When C3 Cr2 Ta2 Ti2 (space group C2/m) is calculated with optB88-vdW (remark: doubtful: it includes the strain energy of another functional's geometry), the enthalpy of formation is -0.50 eV atom⁻¹.